[GGA-PBEsol] NbWTe4, two-dimensional crystal, +3% in-plane uniaxial strain perpendicular to the shortest lattice vector: E_vac − EF = 4.99 eV